Calculated properties

the reaction Al(N(CH3)2)2Br* → Al(N(CH3)2)2* + Br* on Al-terminated D023-ZrAl3(110)
functional: rev-vdW-DF2
Al-Br distance in the transition state (breaking bond): 3.00 Å
magnitude of the transition state's imaginary frequency (rigid slab): 47 cm-1
net Bader charge on the adsorbate in the transition state: -1.37 e
zero-point correction to the forward barrier: -0.03 eV